{"compound": "SrTlGaP2", "space_group": "C2/m", "method": "LDA", "remark": "doubtful: it includes the strain energy of another functional's geometry", "alloy formation enthalpy from the R-3m parent compounds SrGa2P2 and SrTl2P2 [meV/atom]": -1.163}